Calculated properties

bare Ru(0001), surface Ru atom (bonded to 9 Ru, and to O of the adsorbate; 0.1 Å above the adsorbate-free surface's top heavy atom; one of 5 alike) beside reacted O3 (split into 3 × O (on Ru)), coverage 0.99 per nm² by PBEsol ΔSCF on r²SCAN+rVV10 geometries (remark: other products may be lower) → core-level Ru 3d5/2 binding energy (from the Fermi level, calibrated to one measured line) 279.96 eV, core-level Ru 3d5/2 binding-energy shift (relative to the substrate's own line) -0.03 eV